At the r²SCAN+rVV10 level, ordered Mg0.5Zn0.5Se0.75Te0.25 [R3m] shows a formation energy from the elements of -1.04 eV/atom.
According to HSE06, ordered Cs0.5Rb1.5CoO2 [Amm2] has a largest atomic spin magnetic moment of 2.445 μ_B.
According to r²SCAN+SOC, Cd4BiTeSBr [I-4m2] (keeping the Ca4BiTeSBr lattice) has a mean density of states in a window of roughly ±0.2 eV centred on E_F of 0.330 states/eV per atom.
According to r2SCAN, Sn3PbSi2 [Imm2] has a computed band gap of 0.00 eV.
According to r2SCAN, Rh3Pd3Zn3InGa2 [Cmm2] (at p = 2 GPa) has a lowest optical phonon frequency at Γ (imaginary shown as negative) of 64.01 1/cm.
According to PET-MAD-S 1.6+D3(BJ) (machine-learned potential), KCdSbI5Br [P1] (remark: without LO-TO splitting) has a maximum zone-center phonon frequency (no LO-TO splitting) of 158 1/cm.
At the PBEsol level, Mg2AgAlSe4 [I-42m] shows a C33 of 63.56 GPa, a C44 of 22.06 GPa, an isotropic Poisson ratio (VRH) of 0.363, a longitudinal wave velocity of the polycrystalline aggregate of 4.263 km s⁻¹, a polycrystalline shear wave velocity of 1.979 km s⁻¹ and a Debye characteristic temperature from elastic data of 226.7 K.
According to r²SCAN+D3(BJ)+SOC, CuAu3Ag8 [C2/m] has a V/N of 16.4 Å3/atom.